DFT results

At the DFT (LDA) level, PtNiGeSi [Pmn2<sub>1</sub>] shows a N(E) within ~0.2 eV of E<sub>F</sub> of 0.266 states/eV per atom. According to LAK, SiGa [I-4m2] (in the SiSn lattice) has a N(E) within ~0.2 eV of E<sub>F</sub> of 0.510 states/eV per atom and a Fermi velocity averaged over the Fermi surface of 9.657 10⁵ m/s. According to DFT-PBE, MnFe2NiGe2 [P3m1] has a N(E) within ~0.2 eV of E<sub>F</sub> of 0.820 states/eV per atom, an electron spin polarization in an energy window around E<sub>F</sub> of -26.33 % and a largest on-site spin moment of 2.588 μ_B. According to PBE+D3(BJ), 1T-platinum diselenide [P-3m1] (-1% [0001] uniaxial strain) has a N(E) within ~0.2 eV of E<sub>F</sub> of 0.239 states/eV per atom, a Fermi velocity averaged over the Fermi surface of 4.852 10⁵ m/s, a strain energy of 0.352 meV atom⁻¹ and an applied uniaxial stress (σ > 0 for tension) of -0.493 GPa. At the DFT-PBEsol level, AgFeNiAl [F-43m] (in the RuFeNiAl lattice) shows a N(E) within ~0.2 eV of E<sub>F</sub> of 0.793 states/eV per atom, a Fermi velocity averaged over the Fermi surface of 3.354 10⁵ m/s, an electron spin polarization in an energy window around E<sub>F</sub> of -56.43 % and a largest on-site spin moment of 2.622 μ_B. At the revPBE level, CoNiGeSi [P2<sub>1</sub>/m] (-1% (010) biaxial strain) shows a N(E) within ~0.2 eV of E<sub>F</sub> of 0.406 states/eV per atom, a strain energy of 0.761 meV atom⁻¹ and an average in-plane stress (tensile positive) of -1.016 GPa. According to DFT-PBE, BaNiOSe [Cmcm] (+1% uniaxial strain along [100]) has a N(E) within ~0.2 eV of E<sub>F</sub> of 0.678 states/eV per atom, a strain energy of 0.330 meV atom⁻¹ and an applied uniaxial stress (σ > 0 for tension) of 0.742 GPa. According to rev-vdW-DF2, CdGePCl [P3m1] (in the CdSnPCl lattice) has a N(E) within ~0.2 eV of E<sub>F</sub> of 0.288 states/eV per atom. According to rVV10, PbCdS<sub>2</sub> [P4/mmm] has a N(E) within ~0.2 eV of E<sub>F</sub> of 0.145 states/eV per atom, a shear modulus (VRH average) of 28.90 GPa, a Young's modulus E in the Hill approximation of 74.68 GPa, an elastic modulus C<sub>11</sub> of 97.06 GPa, an elastic modulus C<sub>12</sub> of 55.09 GPa and an elastic modulus C<sub>13</sub> of 27.58 GPa. At the DFT-PBE level, a two-dimensional structure of ZrMoSe<sub>4</sub> (+2% in-plane uniaxial strain perpendicular to the shortest lattice vector, other dimensions fixed) shows a N(E) within ~0.2 eV of E<sub>F</sub> of 0.534 states/eV per atom. At the DFT-PBE level, Heusler TiCo<sub>2</sub>Mn [Fm-3m] shows a N(E) within ~0.2 eV of E<sub>F</sub> of 0.487 states/eV per atom, a Fermi velocity averaged over the Fermi surface of 2.996 10⁵ m/s, an electron spin polarization in an energy window around E<sub>F</sub> of 59.71 % and a largest on-site spin moment of 3.114 μ_B. According to DFT-PBE, Al<sub>2</sub>Pb [Fm-3m] (remark: doubtful) has a N(E) within ~0.2 eV of E<sub>F</sub> of 0.238 states/eV per atom. According to DFT (LDA), NaBiTe2 [P4/mmm] has a N(E) within ~0.2 eV of E<sub>F</sub> of 0.257 states/eV per atom. At the DFT-PBE level, AgCuPdSn [Pmm2] shows a N(E) within ~0.2 eV of E<sub>F</sub> of 0.323 states/eV per atom. At the DFT (r2SCAN) level, LaRu<sub>2</sub>Cd<sub>2</sub>B [P4/mmm] (+4.5% biaxial (001) strain at constant perpendicular cell length) shows a N(E) within ~0.2 eV of E<sub>F</sub> of 0.574 states/eV per atom, a strain energy of 64.17 meV atom⁻¹ and an average in-plane stress (tensile positive) of 11.15 GPa. According to PW91, Cr<sub>2</sub>FeRuN [P4/mmm] (+2% (110) biaxial strain) has a N(E) within ~0.2 eV of E<sub>F</sub> of 1.252 states/eV per atom. According to rSCAN, Hf3Zr2N5 [R-3m] (+3% uniaxial strain along [010]) has a N(E) within ~0.2 eV of E<sub>F</sub> of 0.300 states/eV per atom, a strain energy of 12.46 meV atom⁻¹ and an applied uniaxial stress (σ > 0 for tension) of 11.31 GPa. At the DFT-PBEsol level, PtPdGeSi [Pm] shows a N(E) within ~0.2 eV of E<sub>F</sub> of 0.248 states/eV per atom. At the DFT-PBEsol level, ErGa<sub>2</sub> [P6/mmm] (-1% (10-10) biaxial strain) shows a N(E) within ~0.2 eV of E<sub>F</sub> of 1.785 states/eV per atom, a Fermi velocity averaged over the Fermi surface of 1.629 10⁵ m/s, an electron spin polarization in an energy window around E<sub>F</sub> of -73.54 %, a largest on-site spin moment of 2.490 μ_B, a strain energy of 1.742 meV atom⁻¹ and an average in-plane stress (tensile positive) of -1.474 GPa. At the DFT-PBE level, Pd<sub>6</sub>SiGe<sub>2</sub> [P3] shows a N(E) within ~0.2 eV of E<sub>F</sub> of 0.224 states/eV per atom. According to DFT-PBEsol, CrNiTe2 [P-3m1] (-3% uniaxial strain along [11-20]) has a N(E) within ~0.2 eV of E<sub>F</sub> of 0.620 states/eV per atom, a Fermi velocity averaged over the Fermi surface of 3.935 10⁵ m/s, an electron spin polarization in an energy window around E<sub>F</sub> of 35.97 %, a largest on-site spin moment of 2.781 μ_B, a strain energy of 4.614 meV atom⁻¹ and an applied uniaxial stress (σ > 0 for tension) of -2.654 GPa. At the DFT-PBE level, Sr₂ZrIrO₆ [P4/mmm] (remark: doubtful) shows a N(E) within ~0.2 eV of E<sub>F</sub> of 0.426 states/eV per atom and a largest on-site spin moment of 0.404 μ_B. At the DFT-PBEsol level, CSi<sub>4</sub> [R3m] shows a N(E) within ~0.2 eV of E<sub>F</sub> of 0.165 states/eV per atom. At the DFT-PBE level, Hf<sub>2</sub>Zr<sub>2</sub>Si<sub>3</sub>Ge [Pm] (+2.4% biaxial (001) strain at constant perpendicular cell length) shows a N(E) within ~0.2 eV of E<sub>F</sub> of 0.284 states/eV per atom. At the DFT-PBE level, auricupride (AuCu<sub>3</sub>) (4 GPa) shows a N(E) within ~0.2 eV of E<sub>F</sub> of 0.248 states/eV per atom. According to WC, TaMnNiAl [F-43m] has a N(E) within ~0.2 eV of E<sub>F</sub> of 0.747 states/eV per atom and a Fermi velocity averaged over the Fermi surface of 2.984 10⁵ m/s. At the DFT-PBEsol level, Ta2IrAl [Pmmm] (on the lattice of Ta2CuAl) shows a N(E) within ~0.2 eV of E<sub>F</sub> of 0.615 states/eV per atom. According to DFT-PBE, Ti2PdNiSi4 [Pm] (at 3 GPa) has a N(E) within ~0.2 eV of E<sub>F</sub> of 0.432 states/eV per atom. According to DFT-PBEsol, a two-dimensional structure of Fe<sub>2</sub>SbCl has a N(E) within ~0.2 eV of E<sub>F</sub> of 0.392 states/eV per atom, an electron spin polarization in an energy window around E<sub>F</sub> of 32.88 % and a largest on-site spin moment of 2.377 μ_B. According to DFT-PBE, TiNbO<sub>4</sub> [R-3m] has a N(E) within ~0.2 eV of E<sub>F</sub> of 0.657 states/eV per atom, an electron spin polarization in an energy window around E<sub>F</sub> of 97.23 % and a largest on-site spin moment of 0.489 μ_B. At the DFT (LDA) level, CdAl<sub>2</sub>SnO<sub>6</sub> [P-6m2] shows a N(E) within ~0.2 eV of E<sub>F</sub> of 0.107 states/eV per atom. According to DFT (r2SCAN), MoCrC<sub>2</sub>Te<sub>2</sub> [P2/m] has a N(E) within ~0.2 eV of E<sub>F</sub> of 0.397 states/eV per atom.